Task: estimate the r²SCAN+U+rVV10 result for trigonal titanium vanadium oxide Ti2V4O9 [P-3c1, No. 165].
Answer: ΔEf -2.80 eV/atom

Q: What does DFT (r2SCAN) give for monoclinic Hf16Ta32N16F [Pm, No. 6] (NM calculation)?
A: The ΔEf is -0.95 eV/atom.

Task: estimate the DFT (r2SCAN) result for cubic Zn4Te3S [P-43m, No. 215].
Answer: ΔEf -0.63 eV/atom

Q: What does DFT (r2SCAN) give for Zn3BeO4 [I-42m]?
A: The ΔEf is -1.93 eV/atom.

Task: estimate the DFT (r2SCAN) result for SrAg2Ga [Pnma].
Answer: ΔEf -0.30 eV/atom

Q: What does r²SCAN+rVV10 give for trigonal magnesium cadmium selenide Mg4CdSe5 [P3m1, No. 156]?
A: The ΔEf is -1.31 eV/atom.

Q: What does DFT (r2SCAN) give for rhombohedral sodium barium bismuth oxide NaBa3BiO6 [R-3c, No. 167]?
A: The ΔEf is -2.30 eV/atom.

Q: What does DFT (r2SCAN) give for cubic nickel manganese sulfide NiMn2S4 [Fd-3m, No. 227]?
A: The ΔEf is -0.83 eV/atom.

Q: What does DFT (r2SCAN) give for V4AlC3 MAX phase?
A: The ΔEf is -0.61 eV/atom.

Q: What does r²SCAN+D4 give for monoclinic bismuth sulfide BiS2 [C2/m, No. 12]?
A: The ΔEf is -0.36 eV/atom.

Task: estimate the DFT (r2SCAN) result for TlMgF3 [Pm-3m].
Answer: ΔEf -3.07 eV/atom

Task: estimate the r²SCAN+rVV10 result for Ba2Sb2O7 [Imma].
Answer: ΔEf -2.32 eV/atom

Task: estimate the r²SCANh result for CaMg26Se27 [Fm-3m].
Answer: ΔEf -1.53 eV/atom

Q: What does DFT (r2SCAN) give for tetragonal zirconium platinum silicide ZrPt2Si2 [I4/mmm, No. 139]?
A: The ΔEf is -0.88 eV/atom.

Task: estimate the r²SCAN+rVV10 result for monoclinic rubidium copper palladium sulfide RbCuPdS5 [P21/m, No. 11].
Answer: ΔEf -0.55 eV/atom

Q: What does DFT (r2SCAN) give for LaNi4Ge [Cmmm]?
A: The ΔEf is -0.42 eV/atom.